DFT results

Al₃VO₆(0001) slab in R3, #146 by r2SCAN → surface energy 1.68 J/m²
SrCaAgIO₆(10-1) slab in Pc, #7 by r2SCAN → surface energy 0.77 J/m²
Sr₃Ta₂O₈(22-1) slab in C2/c, #15 by r2SCAN → surface energy 0.65 J/m²
Cs₂HfW₂TeO₁₂(101) slab in C2/m, #12 by r2SCAN → surface energy 0.75 J/m²
barium carbonate(01-12) slab in R3m, #160 by r2SCAN+rVV10 (remark: may be polar) → surface energy 0.71 J/m²
BaNiP(11-23) slab in P6₃/mmc, #194, treated as non-magnetic by r2SCAN → surface energy 0.67 J/m²
TiTa₃Si₂(113) slab in F222, #22 by r2SCAN → surface energy 2.83 J/m²
Al2W3N6 in Cm, (131) surface by r2SCAN → surface energy 1.66 J/m²
Pt3Al in Pm-3m, (110) surface by r2SCAN → surface energy 1.98 J/m²
Y₂TeO₆(112) slab in P2₁2₁2₁, #19 by r2SCAN → surface energy 1.22 J/m²
Li₃Zn₄NbS₈(111) slab in P-4, #81 by r2SCAN → surface energy 0.42 J/m²
MgHgAl(10-11) slab in P-3m1, #164 by r2SCAN (remark: perhaps lowered by a distortion) → surface energy 0.40 J/m²
Hf₁₅WO₃₂(11-2) slab in P1, #1 by r2SCAN → surface energy 1.56 J/m²
Li2CaMg2ON2 in R-3m, (0001) surface by r2SCAN+rVV10 → surface energy 0.92 J/m²
AgCuCdGeSe₄(101) slab in I-4, #82 by r2SCAN+rVV10 → surface energy 0.56 J/m²
LiAuGa₂O₄(01-14) slab in P-3m1, #164 by r2SCAN → surface energy 1.11 J/m²